Within BEEF-vdW, wurtzite CdSe in P63mc is found to have a lattice constant a of 4.418 Å and a lattice constant c of 7.222 Å. When it is measured, a = 6.05 Å.